First-principles data

MnCuAs (Pnma) by a test of r2SCAN's magnetic order (no splitting calculated) => mean AM spin splitting at the HSE06 level 0.000 eV
FeO (iron(II) oxide) (Cccm) by a test of r2SCAN+U's magnetic order (no splitting calculated) => mean AM spin splitting at the HSE06 level 0.000 eV
NiWO₄ (nickel tungstate) (I4₁md) by a test of r2SCAN+U's magnetic order (no splitting calculated) => mean AM spin splitting at the HSE06 level 0.000 eV
CuMnTe₂Tl (Cc) by a study of an altermagnet's splitting in HSE06 (with r2SCAN's k-mesh correction) (remark: from a coarse k-mesh) => mean AM spin splitting at the HSE06 level 0.044 eV